[MACE-MPA-0 (machine-learned potential)] hcp Al, neutral N at an interstitial site, relative to the pure elements, supercell of 36 atoms: formation enthalpy = -1.17 eV
[PET-OMat-S (machine-learned potential)] R8 Ge, neutral C at an interstitial site, relative to the pure elements, supercell of 32 atoms: formation enthalpy = 2.89 eV
[r²SCAN] HfZrTi2N4 (space group Pmmm), neutral Hf vacancy, 32-atom cell, from the pure elements: formation enthalpy = 3.45 eV
[GGA-PBE] hexagonal diamond Si (space group P63/mmc), neutral Si vacancy, 36-atom cell, from the pure elements (remark: doubtful: it includes the strain energy of another functional's geometry): formation enthalpy = 3.25 eV; vs experiment: Si (Fd-3m): vacancy formation energy 4 eV (high-purity bulk, sealed in hydrogen atmosphere)